Computed values

According to DFT (PBEsol), a (1 0 1)-oriented surface of Rb2ZrCl4Br2 [I4/m] (17.9 Å thick film) has a specific surface energy of 0.06 J/m2.
According to PET-OMat-S (machine-learned potential), a neutral S antisite on the Pb site (S_Pb) (site 3 of 3) in PbCdS2 [P1] (24-atom supercell, elemental reference states) has a defect formation enthalpy ΔHf of 1.78 eV.
At the PET-MAD-S 1.6 (machine-learned potential) level, Y2Ag2MgGa2 [C2/m] shows a Hill-averaged shear modulus GH of 32.04 GPa, a Young's modulus (Voigt–Reuss–Hill average) of 82.92 GPa, a Γ-point frequency of the computational cell's topmost phonon branch of 294.5 cm^-1, a mixing enthalpy with respect to C2/m Y2Ag2Ga3 and C2/m Y2Ag2Mg3 of -34.60 meV per atom, a ν_VRH of 0.294 and a longitudinal sound speed in the polycrystalline material of 4.195 km s⁻¹.
According to DFT (PBEsol), Zn at the Al position (Zn_Al) in β-LiAlH4 (with 25% zinc) has a computed max. energy gap near EF of 2.274 eV and a computed energy gap between occupied and unoccupied states of 0.000 eV.
According to vdW-DF-cx, a (0 1 0)-oriented surface of IrCo5 [Cm] (7.6 Å thick film) has an electron work function of 4.18 eV.
At the PET-OMAD-S (machine-learned potential) level, IrIn3 [Cmcm] shows a cell volume per atom of 20.5 Å³/atom.
According to r²SCAN+rVV10, a neutral vacant Al site (Va_Al) in AlAsSe3 [C2/m] (calculated in a cell of 30 atoms) has a total spin moment ms of the cell of 1 μ_B and a maximum site-projected spin moment of 0.241 μ_B.
According to PET-MAD-S 1.6 (machine-learned potential), Cu2CdGeSTe3 [Cm] has a cell volume per atom of 26.2 Å³/atom.
At the WC level, the (10-10) surface of CdSn3Se4 [R-3m] (3.6 Å film) shows an electron affinity χ of 4.45 eV.
At the r2SCAN meta-GGA level, SrV3O8 [C2/m] shows a formation energy from the elements of -2.76 eV atom⁻¹.
At the MS0 level, a (1 0 0)-oriented surface of In4AlP4Sb [I-4m2] (8.4 Å thick film) (remark: doubtful: it includes the strain energy of another functional's geometry) shows a specific surface energy of 0.63 J/m2.
At the HSE06 hybrid DFT level, Pt3NiAl2 [C2/m] shows a density of electronic states g(E) within roughly 0.4 eV on either side of the Fermi level of 0.271 states/eV per atom.